Calculated properties

Compound; Symmetry; Theory; Remark; Result
TaAlB4; #47; revPBE; -; atomic volume 8.9 Å³ per atom
CsKAgInCl6; #129; WC; doubtful: it includes the strain energy of another functional's geometry; total-energy difference E − E(ordered F-43m) -1.325 meV per atom